Computed values

With DD-RSH-CAM, we obtain for boron-site erbium in cubic BAs [F-43m, No. 216] (remark: not converged with the cell's size; a charge may not be stable; 4f levels left out) a (2+/+) defect level above the top of the valence band of 0.28 eV and a (2+/+) defect level below the bottom of the conduction band of 1.51 eV. Calculations on tetragonal (P42/nmc) Hf0.5Zr0.5O2 with Al on 6.25% of the cation sites and H on 3.12% of the anion sites (stress-free, one quasi-random Hf15Zr15Al2O62H2 cell) with r²SCAN (remark: not checked against measurements; the tetragonal cell is distorted, and is tetragonal only on average; the cell is held, and may deform if free) yield an average high-frequency dielectric constant ε_∞ of 4.77.